Compound & Space group & Case & Functional & Remark & Surface energy [J/m²] \\
\hline
CoGa2 & P4/mmm & (001) surface, 17.1 Å film & vdW-DF-cx & doubtful: it includes the strain energy of another functional's geometry & 1.39 \\
orthorhombic NiPd & Pmmn & (100) face, 5.4 Å slab & PET-OMat-S (machine-learned potential) & - & 1.82 \\
Heusler Cu2InSc & Fm-3m & (110) face, 8.9 Å slab & PBE & doubtful: it includes the strain energy of another functional's geometry & 1.27 \\
trigonal C3Nb2Ta & P-3m1 & (10-10) face, 8.2 Å slab & r2SCAN+rVV10 & doubtful: it includes the strain energy of another functional's geometry & 3.58 \\